MgHgS2 (R3m), under uniaxial strain of -2.4% in the [11-20] direction / PET-MAD-S 1.6 (machine-learned potential) / lowest optical phonon frequency at Γ (imaginary shown as negative) 44.84 cm⁻¹
14H-SiC (P3m1), (0001) biaxial strain, ε = +1.6% / PBE+D3(BJ) / conduction-band effective mass 0.45 m₀ [lab value: unstrained SiC (α, wurtzite, P63mc): electron mass = 0.6 m_e]